First-principles data

Formula  Space group  Method  Remark  Magnetization M [Bohr magnetons per atom]
CoIr2MgC  P4/mmm, no. 123  r2SCAN  doubtful  0.33